1. bilayer of WSiGeN4 (N-Ge-N-W-N-Si-N from the bottom) on MoSi2N4 midway between AbBcBbA BcCaCcB and AbBcBbA CaAbAaC stacking, site order bottom to top, uppercase = anion, coherently strained layers: r2SCAN+rVV10 (remark: not checked against measurements) ΔE relative to AbBcBbA BcCaCcB stacking 15.83 meV per unit cell, interlayer distance between facing atomic planes 3.015 Å, potential step (top vacuum minus bottom vacuum) 563.1 mV